| crystal | space group | case | theory | remark | result |
|---|---|---|---|---|---|
| interstitial O defect in the near-interface region of an amorphous HfO₂/monolayer WS₂ stack | - | 0.1 Å into the monolayer WS2 from interface 1, bonded to 1 S at charge 0, bonded to 1 H + 1 Hf at charge -2, Fermi level at the VBM of monolayer WS2, against O2 molecules | r2SCAN+rVV10 | one site in one model; not checked against measurements | formation energy (charge 0) -0.81 eV; formation energy (charge -1) 0.77 eV |
| a-InGaO (In:Ga = 3:1) | - | O atom (bonded to 2 In and 1 Ga; 3.26 Å from the defect) (the higher in shift of 2 such) at two interstitial H from a split H2 (charge 0; as one H on metal and a hydroxyl; the metals nearest to either H are In at 1.9 Å, In at 2.4 Å, Ga at 2.4 Å, In at 2.5 Å and In at 2.9 Å) | r2SCAN | not checked against measurements; a learned potential made the glass; with the core hole its sign may differ | initial-state O 1s binding-energy shift (relative to its element's mean in the defect-free film) 0.29 eV; initial-state O 1s binding-energy shift (relative to the same atom without the defect) 0.07 eV |
| the reaction Ru(CH2CHCHCH2)(PhEt)* → Ru(CH2CHCHCH2)* + PhEt* on Ru(0001) precovered with 10.1 H per nm² | - | 1.59 nm² cell, PhEt: ethylbenzene | harmonic transition-state theory on optB88-vdW//rev-vdW-DF2 | the same calculation in rev-vdW-DF2 missed its lab check on clean surfaces' barriers; an adsorbate's ring lies on the surface, and has nearly left its metal; the search may have missed a lower arrangement of the layer; may be too fast, as any rise to the separated fragments isn't counted | log10 of the forward rate constant in s⁻¹ (200 °C) 12.1; log10 of the forward rate constant in s⁻¹ (300 °C) 12.3; log10 of the forward rate constant in s⁻¹ (400 °C) 12.5 |
| Si-rich hydrogenated amorphous silicon nitride (a-SiN:H, 13 at.% H, Si₅₂N₅₆H₁₆ supercell) | - | reaction Si-N + HBr → Si-Br + H-N of one molecule with one Si-N bond, at one 1.73 Å bond picked as typical, with the attacked Si bonded to 1 H and 3 N, and the leaving N to 1 H and 2 Si at angles of 107° and 149° to the bond | r2SCAN+rVV10 | the glass is a bond-switching model; the molecule falls apart with no barrier; the attacked bond doesn't fully break | theoretical gap of the cell at Γ (in the product) 2.48 eV |
| A-lanthanum(III) oxide | - | La-site Cr (Cr_La), spin state with total moment 1 μB for defect charge +2 and 2 μB for defect charge +1 | HISS + one-dimensional multiphonon theory with HSE06 coupling | the host also self-traps holes; such values missed their lab check badly, and real capture can be far faster | direct multiphonon capture cross-section at 300 K (hole capture at charge +1) 3e-17 cm² |
| cubic Y2O3 | Ia-3 | F on O's site next to Si on Y's site, charge -2, C1 symmetry, atom: the defect's F, with 3 Y and 3 O as neighbours | r2SCAN | the structure may be metastable in r2SCAN | on-site force constant (stiffest axis, with all other atoms held) 15.5 eV/Å²; on-site force constant (middle axis, with all other atoms held) 4.11 eV/Å²; on-site force constant (softest axis, with all other atoms held) 3.38 eV/Å² |
| amorphous phase of In-Ga-Zn-O with 2:3:1 cation stoichiometry | - | In atom (bonded to 5 O; 2.65 Å from the defect) at interstitial H (charge +1; as a hydroxyl; nearest metals Ga at 2.4 Å, Ga at 2.5 Å, In at 2.7 Å, Ga at 2.9 Å and Ga at 3.0 Å) | r2SCAN | such values missed their lab check, which had only other elements; a learned potential made the glass | quadrupole coupling C_Q of ¹¹⁵In 254 MHz; field-gradient asymmetry η 0.88 |
| monoclinic hafnium dioxide | - | O-site S neighboring a F interstitial defect (S_O–Fᵢ), charge 0, spin 1/2, on the O site with 3 Hf at a mean 2.08 Å, about C1 symmetry, nucleus: O with 3 Hf at 2.06 to 2.12 Å, 2.48 Å from the atom with the most spin | PBEsol on HSE06 geometries | this charge is never the stable one | isotropic ¹⁷O hyperfine coupling a -24.7 MHz; axial ¹⁷O hyperfine coupling b (A∥ = a + 2b) -17.9 MHz; quadrupole coupling eQVzz/h of ¹⁷O -1.21 MHz; net spin on the atom (in its Voronoi cell) 0.116 electrons |
| O vacancy in the vicinity of the a-SiO₂/a-ZrO₂ interface | - | 0.6 Å from interface 2 in a-ZrO₂, coordinated by 1 Si and 2 Zr | r2SCAN | one site in one model; the glass itself may hold the carrier; includes a wider rearrangement of the stack; not converged with the cell's size; the same calculation in HSE06 missed its lab check | transition level above valence band of amorphous ZrO2 (0/-1) 3.93 eV |
| a-InGaO (In:Ga = 1:2) | - | O atom (bonded to 1 In and 2 Ga; 3.32 Å from the defect) at an O vacancy (charge +2; the missing O was bonded to 3 Ga; nearest metals Ga at 2.2 Å, Ga at 2.6 Å, Ga at 2.6 Å, Ga at 3.1 Å and Ga at 3.2 Å) | r2SCAN | such values missed their lab check; a learned potential made the glass; includes a lasting rearrangement of the glass | quadrupole coupling C_Q of ¹⁷O 5.22 MHz; field-gradient asymmetry η 0.13 |
| amorphous phase of In-Ga-Zn-O with 1:3:2 cation stoichiometry | - | O atom (bonded to 2 Ga and 1 Zn; 4.00 Å from the defect) at an O vacancy holding two H (charge 0; as two H on metals; the missing O was bonded to 1 Ga and 3 Zn; nearest metals Zn at 1.7 Å, Zn at 2.0 Å, Ga at 2.3 Å, Zn at 2.9 Å and Ga at 3.2 Å) | LAK on r2SCAN geometries | such values missed their lab check; a learned potential made the glass | quadrupole coupling C_Q of ¹⁷O 5.45 MHz |
| zero-bias MIM junction of FE HfO₂(111) (Pca2_1) with Ru(0001) on both sides | - | 6 cation planes thick, hcp Ru strained to fit the film, abrupt single-domain model, polarization counted from cubic fluorite, with 1/2 H added for each outermost cation at its top interface, polarized away from the top interface, at the interface that the polarization points away from | r2SCAN+rVV10 | not checked against measurements | areal density of contacts from the film's H to the electrode's Ru 4.5 per nm²; shortest length of contacts from the film's H to the electrode's Ru 1.62 Å; mean length of contacts from the film's H to the electrode's Ru 1.63 Å; areal density of contacts from the film's O to the electrode's Ru 8.9 per nm²; shortest length of contacts from the film's O to the electrode's Ru 2.00 Å; mean length of contacts from the film's O to the electrode's Ru 2.21 Å |
| Ag/Ir(111) (single adatom, B step, triangular microfacet) | - | - | PBEsol | the same calculation in r2SCAN+rVV10 missed its lab check on metal adatoms | adsorption energy at the step's foot, from the free atom (negative if bound) -3.436 eV |
| O vacancy near the interface of SiO₂ on the (0001) and (000-1) faces of 4H-SiC | - | 5.2 Å into the amorphous SiO2 from interface 1, the Si face, (0001), of 4H-SiC against SiO2, total charge 0, reaction: Si-Si + NH3 → Si-NH2 + H-Si | r2SCAN+rVV10 | one path at one site in one model; an end point may not be fully relaxed; more than one step, with one saddle converged; not checked against measurements | energy of the transition state relative to the neutral site alone and NH3 in the gas 0.58 eV |
| wurtzite beryllia | - | O vacancy defect (Vac_O), spin state with total moment 0 μB for defect charge +2 and 1 μB for defect charge +1 | HISS | such values missed their lab check | vertical emission energy if radiative (electron capture at charge +2) 4.01 eV; vertical photoionization energy (electron release from charge +1) 8.22 eV; vertical emission energy if radiative (hole capture at charge +1) 2.63 eV; vertical photoionization energy (hole release from charge +2) 6.83 eV |
| Rh(CH₂CHCH₂)(CO)₂/Rh(100) | - | - | detailed balance with unit sticking on RPBE//rev-vdW-DF2 | the same calculation in rev-vdW-DF2 missed its lab check on binding energies | log10 of the desorption rate constant in s⁻¹ (200 °C) 0.5; log10 of the desorption rate constant in s⁻¹ (300 °C) 3.7; log10 of the desorption rate constant in s⁻¹ (400 °C) 5.9 |
| rupture of the Si–N linkage of SiF₃–N(SiH₃)₂ (a molecular model of silicon nitride) on reaction with the F⁻ ion in water | - | 6 additional explicit H₂O, etchant at 1 mol L⁻¹, associative reaction path | ωB97M-V/C-PCM//B3LYP-D4 | this method missed its lab check | Gibbs energy of the reactant complex relative to the separated reactants (25 °C) 25.6 kJ/mol; Gibbs energy of the first intermediate relative to the separated reactants (adduct, 25 °C) -33.4 kJ/mol; Gibbs energy of the second transition state relative to the separated reactants (Si-O forms, 25 °C) -13.1 kJ/mol; Gibbs energy of the second intermediate relative to the separated reactants (adduct, 25 °C) -27.6 kJ/mol; Gibbs energy of the third transition state relative to the separated reactants (2 H transfers, 25 °C) 11.1 kJ/mol; Gibbs energy of the third intermediate relative to the separated reactants (adduct, 25 °C) -38.9 kJ/mol |
| Mo(C₆H₆)(CO)₃ adsorbed on Mo(110) with an H precoverage of 11.4 nm⁻² | - | periodic surface cell of 1.75 square nanometres | r2SCAN+rVV10//rev-vdW-DF2 | the same calculation in rev-vdW-DF2 missed its lab check on clean surfaces | adsorption energy (negative if bound) -5.09 eV |
| rhenium (Re) | P6₃/mmc | freestanding [0001]-oriented nanowire, 0.46 nm in diameter,, 5 atoms per unit cell | RPBE on rescaled r2SCAN geometries | this method missed its lab check on elements' work functions; the relaxation wasn't fully converged | work function 4.05 eV |
| interstitial Co in amorphous Nb₂O₅ | - | defect charge +1, EF at mid-gap, mean over cells (lowest-energy site in each) | r2SCAN+rVV10 on r2SCAN geometries | not checked against measurements; a learned potential made the glass; an electronic state is unsure | solution energy (against bulk Co) -0.66 eV; solution energy (against a free Co atom) -5.55 eV |
| clean (010) surface of β-Ga₂O₃ | - | O atom (bonded to H and C, and to Ga of the surface; donating an H bond to O) of intact adsorbed iPrOH, surface concentration Γ = 0.73 nm⁻² | PBEsol ΔSCF on r2SCAN+rVV10 geometries | its lab check passed, but had no case like this; the surface is metastable, as it has a lower form | core-level O 1s binding energy (from the vacuum level of the adsorbate-free surface, calibrated to one measured line) 538.64 eV; core-level O 1s binding-energy shift (relative to the substrate's own line) 2.22 eV |
| quartz (silicon dioxide) | P3₂21 | Si-site Ge neighboring Si-site Mg (Ge_Si–Mg_Si), charge -1, spin 1/2, about C1 symmetry, nucleus: Mg with 4 O at 1.83 to 1.97 Å, part of the defect, 1.97 Å from the atom with the most spin | HSE06 | HSE06, which gave the structure, may spread the hole too far; the isotropic part lacks core polarization | isotropic ²⁵Mg hyperfine coupling a 3.72 MHz; axial ²⁵Mg hyperfine coupling b (A∥ = a + 2b) 0.13 MHz |
| 4H-silicon carbide | - | C-site O neighboring antisite Si on the C sublattice (O_C–Si_C), 4H polytype, charge +1, spin 1/2, on the hexagonal site of C and the quasi-cubic site of C, about Cs symmetry, nucleus: Si with 4 C at 1.86 to 1.90 Å, 3.1 Å from the atom with the most spin, mean of 2 alike | DD-PBE0 on HSE06 geometries | this charge is never the stable one; the isotropic part lacks core polarization | isotropic ²⁹Si hyperfine coupling a -16.5 MHz; axial ²⁹Si hyperfine coupling b (A∥ = a + 2b) -0.96 MHz |
| the reaction SiH3Cl* → SiH3* + Cl* on Co/Si-terminated CoSi(100) precovered with 3.2 Me-amd per nm² | - | 1.56 nm² cell, Me-amd: N,N'-dimethylacetamidinate | RPBE//rev-vdW-DF2 | the surface itself rearranges; the layer rearranges into a higher form than its reference, and a lower one may exist; it may split as it lands; the layer has a lower arrangement that the search missed; the reactant is unbound in this method, so this means little | activation barrier from the adsorbed reactant 1.01 eV |
| aqueous [Mg(C10H12N2O8)(H2O)]²⁻ | - | pentagonal bipyramidal, singlet, ligand bound by 2 amine N and 4 carboxyl O; ligand, in any protonation state: ethylenediaminetetraacetate | B3LYP-D4/C-PCM with 12 explicit outer waters | - | mean bond length from Mg to the ligand's carboxyl O 2.087 Å; mean bond length from Mg to the ligand's amine N 2.503 Å; mean bond length from Mg to water 2.158 Å; number of hydrogen bonds donated to the outer waters 2; number of hydrogen bonds accepted from the outer waters 10 |
| NbSi2 | P6222 | O trapped at a vacancy of Nb | PBEsol on rescaled r2SCAN geometries | not checked against measurements | log10 of the vacancies per host atom needed to trap half of the O (100 °C) -22.7; log10 of the vacancies per host atom needed to trap half of the O (400 °C) -12.9; log10 of the vacancies per host atom needed to trap half of the O (800 °C) -8.4 |
| BP (F-43m) with Sn on 6.25% of the B sites (2.7×10²¹ cm⁻³) | - | periodic array of neutral dopants, at the undoped r2SCAN lattice, no spin-orbit coupling | r2SCAN | not checked against measurements | number of free electrons per dopant 1 |
| rutile stannic oxide | P4₂/mnm | Mn interstitial defect (Mnᵢ), in the most stable geometry along its diffusion pathway | HSE06 | the supercell may bias an open shell's anisotropy; not checked against measurements | lowest principal value of the elastic dipole (positive if it expands the crystal) (charge +2, Fermi level at the valence band top) 8.0 eV; middle principal value of the elastic dipole (positive if it expands the crystal) (charge +2, Fermi level at the valence band top) 14.2 eV; highest principal value of the elastic dipole (positive if it expands the crystal) (charge +2, Fermi level at the valence band top) 19.4 eV |
| α-aluminium oxide | R3̄c | Al-site Sn (Sn_Al), spin state with total moment 1 μB for defect charge 0 and 0 μB for defect charge -1 | HSE06 | one charge is never the lowest (negative U) | mass-weighted displacement ΔQ between the charge states (0/-1) 2.40 amu^½ Å; largest displacement of an atom between the charge states (0/-1) 0.18 Å |
| GaN(101̄0) with NH₂ singly capping each uppermost Ga and H singly capping each uppermost N, at an adsorbed HCl loading of 4.1 per nm² | - | reaction HCl(g) → HCl(surface, split or whole), in-plane supercell area: 0.99 nm2 | rev-vdW-DF2//r2SCAN+rVV10 | not checked against measurements | mean reaction energy (from zero up to this coverage) -1.60 eV; mean reaction energy (from 2.0 per nm² up to this coverage) -1.57 eV |
| Mg_Ti defect 0.2 Å beneath the Si/Ti-terminated (0001) surface of Ti₅Si₃ | - | - | RPBE on rescaled rev-vdW-DF2 geometries | the same calculation in rev-vdW-DF2 missed its lab check on pure metals | substitution energy (Mg taken from solid Mg, Ti returned to solid Ti) 0.34 eV; segregation energy (from the like site 5.1 Å deep, negative if this site is favored) -1.00 eV |
| Si(100)-2×1 with the dangling bond of every dimer atom saturated by one H | - | etch step (*Si)2(*SiH)Si• + NF3(g) → (*Si)2(*SiH)SiF + NF2(g) (the dangling bond taking F from NF3), lateral cell size: 1.18 nm² | r2SCAN+rVV10 | - | length of the new Si-F bond in the product 1.62 Å |